Calculated properties

RPBE molecular dynamics gives one impact of a neutral 25 eV Br atom on clean ($\bar{1}$11) surface of monoclinic HfO$_2$ (normal incidence (θ = 0°), target point 0.1 Å from the highest Hf atom, passing 1.69 Å from O at top level and 0.10 Å from Hf 0.9 Å beneath the top, slab held at 0 K) (remark: not checked against measurements; one trajectory, not a mean) a final kinetic energy of the scattered Br atom of 3.90 eV and an energy ratio E$_1$/E$_0$ of the scattered Br projectile of 15.6 %.